* MoSi2-type Au2Al (I4/mmm): r2SCAN calculated electronic band gap 0.0 eV [observed: Au2Al (phase not stated): band gap 0 eV (metallic, no gap)]
* AlGa₂N₃(112̄0) surface (P3m1, #156), film thickness 4.7 Å: PBEsol E_vac − E_CBM 4.1 eV